{"compound": "Co single atom + V_Se(top) in free-standing 1T-HfSe2 monolayer", "system": "as adsorbed, incident from above", "method": "r2SCAN+rVV10", "remark": "the spin state depends on the k-mesh", "site-projected moment of Co (Hirshfeld scheme) [μB]": 2.00, "spin moment of the whole cell (N↑ − N↓) [μB]": 1}